r²SCAN predicts that PtAl4Ge5 [R-3m] has a net moment of 0.00 μB/atom.
r²SCAN gives Ta₄Si [P4/mbm] a net moment of 0.00 μB/atom.
r2SCAN+rVV10 predicts that NiCoMnMo₄B₇N₇Se₂S₆Cl₆ [P3] has a net moment of 0.00 μB/atom.
r²SCAN predicts that CuPt₂ScO₆ [P1̄] (remark: the magnetic order is undecided) has a net moment of 0.05 μB/atom.
r²SCAN predicts that Ba₂AgAu₆ [P31m] has a net moment of 0.00 μB/atom.
r²SCAN predicts that Mg2(CH2O2N)(BO3) [Ama2] has a net moment of 0.00 μB/atom.
r2SCAN+rVV10 gives Sc₂Se₃ [Fddd] a net moment of 0.00 μB/atom.
r²SCAN gives LaV₃SiBi [R3̄m] (remark: the magnetic order is undecided) a net moment of 0.17 μB/atom.
r²SCAN gives La₂NbO₄ [I4̄m2] a net moment of 0.01 μB/atom.
r2SCAN+rVV10 predicts that BiSc₃Te₆ [Fdd2] has a net moment of 0.00 μB/atom.
r²SCAN gives SrW₂O₇ [Cmc2₁] a net moment of 0.00 μB/atom.
r²SCAN gives Ba₃Zn₂Sc₂As₂O₅ [I4/mmm] a net moment of 0.00 μB/atom.
HSE06 predicts that MgBe₃TiB₃P₃O₁₈ [P31c] has a net moment of 0.00 μB/atom.
r2SCAN+rVV10 gives LuMgTiH₇ [P1̄] a net moment of 0.02 μB/atom.
r2SCAN+rVV10 predicts that rock-salt SnTe [Fm3̄m] has a net moment of 0.00 μB/atom.
r²SCAN gives WBeB [Cmcm] a net moment of 0.00 μB/atom.
r2SCAN+rVV10 predicts that SrMo₆Se₅S [Pm] has a net moment of 0.00 μB/atom.
r2SCAN+rVV10 predicts that CdInSbTe [R3m] has a net moment of 0.00 μB/atom.
r2SCAN+U gives Cr₂Si₅O₁₂ [P1] a net moment of 0.00 μB/atom.
r²SCAN predicts that LaPd6Si3 [Pnma] has a net moment of 0.00 μB/atom.
r²SCAN predicts that Na₂HgSn [P4/nmm] has a net moment of 0.00 μB/atom.
r²SCAN gives GaRuO3 [P-1] (remark: the magnetic order is undecided) a net moment of 0.20 μB/atom.
r²SCAN predicts that NbSiO₄ [C2] has a net moment of 0.00 μB/atom.
r²SCAN gives Fe₆C [P3̄1m] a net moment of 2.21 μB/atom.
r²SCAN gives Mg₃NbO₄ [I4̄3m] a net moment of 0.00 μB/atom.
r²SCAN gives Ir₂O₃ [P1̄] a net moment of 0.00 μB/atom.
r²SCAN predicts that Pt2IrO6 [P21/c] has a net moment of 0.00 μB/atom.
r²SCAN predicts that Ba2RuO6 [P-3m1] has a net moment of 0.00 μB/atom.
r²SCAN gives zinc-blende CdS [F-43m] a net moment of 0.00 μB/atom.
HSE06 gives pyrochlore Bi₂Ti₂O₇ a net moment of 0.00 μB/atom.
r²SCAN gives BaZnSbTe4 [P2/c] a net moment of 0.00 μB/atom.
r²SCAN gives In4Sn3O12 [R3] a net moment of 0.00 μB/atom.